We ran HSE06 hybrid DFT on a (110)-oriented surface of Ti-Ta-Mo compound TiTa4Mo5 (P4/mmm, No. 123) (slab thickness = 9.0 Å) and found that its WF is 4.8 eV.
We ran HISS on a (10-11)-oriented surface of hafnium cobalt phosphide (HfCo2P2) (P-3m1, No. 164) (slab thickness = 13.9 Å) and found that its calculated band gap E_g is 0.0 eV.